formula; space group; system; functional; result
dibarium titanate (Ba₂TiO₄); Pnma, No. 62; temperature: 300; Boltzmann equation in the hybrid HSE06; "HSE06-BTE ⟨κl⟩ at 300 K 2.00 W/m-K; lowest directional lattice thermal conductivity at 300 K from the Boltzmann transport equation with HSE06 1.66 W/m-K; HSE06 Boltzmann-transport lattice thermal conductivity anisotropy (highest/lowest direction) at 300 K 1.33; mean phonon Γ/ω (HSE06, 300 K) 3.2 %; wave-like tunneling fraction of κL at 300 K from the Boltzmann transport equation with HSE06 13.44 %"
Mg₃VS₄ (magnesium vanadium sulfide); R3̄m, No. 166; -; hybrid DFT (HSE06); computed band gap 3.10 eV
BSe₃Ta; P3m1, No. 156; -; r2SCAN+rVV10; magnetization M 0.00 Bohr magnetons per atom
Sr-Mg-Zn compound Sr₆Mg₂₃Zn; Fm3̄m, No. 225; -; DFT (r2SCAN); "G 19 GPa; tensile modulus 47 GPa"
ordered RbSn₀.₅Si₀.₅Te₂; P2₁/c, No. 14; -; hybrid DFT (HSE06); computed band gap 1.84 eV
HfNNbOS₂; P2₁, No. 4; -; DD-r2SCANH with spin-orbit coupling; computed band gap 2.37 eV
Ca6SiBi2; P21/c; -; DFT (r2SCAN); "G 13 GPa; tensile modulus 34 GPa"
C₃O₂Zr₈; C2/m, No. 12; -; DFT (r2SCAN); heat of formation -1.36 eV/atom
SrRh₂O₄ (strontium rhodium oxide); P2₁/m, No. 11; -; DFT (r2SCAN); "mass per unit volume 6.34 g cm⁻³; E_hull (compound itself excluded from the hull) -34 meV/atom; cohesive energy Ec 5.03 eV/atom"
TiWC₂ (titanium tungsten carbide); R3̄m, No. 166; (101̄7)-oriented surface; DFT-PBEsol; surface energy γ 2.85 J/m2
zinc(II) chloride (ZnCl₂); P4₂/nmc, No. 137; -; HSE06+D3; computed band gap 5.38 eV
GaSBr; P3m1; -; HSE06+D3; heat of formation -0.85 eV/atom
GeInS; R3̄m, No. 166; -; r2SCAN+rVV10; "G 23 GPa; tensile modulus 58 GPa"
Ag₂BeO₄Si; I4̄, No. 82; -; DFT (r2SCAN); "mass per unit volume 5.92 g cm⁻³; E_hull (compound itself excluded from the hull) 9 meV/atom; cohesive energy Ec 5.13 eV/atom"
Ag2PdO3; R3c; temperature: 900, bands: hse06, carriers: electrons, doping: 19; strained cells' stresses (r2SCAN); P-wave modulus (AMSET input) 158 GPa
O₈Si₂Sr₂Th; R3̄m, No. 166; -; r2SCAN+rVV10; "min. optical phonon freq. -91 cm^-1; max. Gamma-point phonon frequency (incl. LO/TO splitting) 1055 cm^-1"
BiGeTe₂; R3̄m, No. 166; -; r2SCAN+rVV10; V/N 29.1 Å³/atom
LuIr₃Si₇ (lutetium iridium silicide); R3̄c, No. 167; -; DFT (r2SCAN); V/N 15.0 Å³/atom
Tl3VO4; P63; -; DFT (r2SCAN); "G 8 GPa; tensile modulus 18 GPa"
MgZn2-type DyRe₂; -; -; DFT (r2SCAN); "G 51 GPa; tensile modulus 143 GPa"
ZnPtO₃ (zinc platinum oxide); R3c, No. 161; -; DFT (r2SCAN); "G 85 GPa; tensile modulus 225 GPa"
CoBeB₃ (cobalt beryllium boride); Pmn2₁, No. 31; -; DFT-PBEsol; K0 230 GPa
MgSc(CN2)N; R3m; -; DFT (r2SCAN); magnetization M 0.00 Bohr magnetons per atom
CaMgSn₂O₆ (calcium magnesium tin oxide); R3, No. 146; temperature: 300; DFT (r2SCAN); "lattice contribution to the thermal conductivity at 300 K, maximized over direction (Boltzmann equation, r2SCAN functional) 9.99 W/m-K; directionally averaged lattice thermal conductivity κl at 300 K for a monoisotopic composition (Peierls–Boltzmann equation, r2SCAN) 9.27 W/m-K; proportion of heat-carrying phonon scattering due to four-phonon interactions in an r2SCAN BTE calculation at 300 K 3.5 %; thermal-conductivity-weighted median phonon mean free path at 300 K from r2SCAN BTE calculations 71.2 nm; BTE-calculated LTC along the a axis at 300 K using r2SCAN 9.99 W/m-K; r2SCAN lattice thermal conductivity κL in the b direction at 300 K from the phonon Boltzmann equation 9.99 W/m-K"